At the RPBE level, the S_Ru defect at the Σ9 (221)[1-10] symmetric tilt GB in CsCl-type RuAl (1.25 solute atoms/nm²) (remark: not checked against measurements) shows a segregation energy from the same sort of site in bulk RuAl (negative if bound) (most stable site) of -1.67 eV.